Q: What does HSE06 give for Ba3CdRe2O9 (#164)?
A: The max abs(m) in Re atomic spheres is 0.79 Bohr magnetons and the max abs(m) in O atomic spheres is 0.11 Bohr magnetons.

Q: What does r2SCAN+rVV10 give for PtBi2Se (#166)?
A: The ε_1 at 633 nm is -12 and the imaginary permittivity ε″ at 633 nm is 34.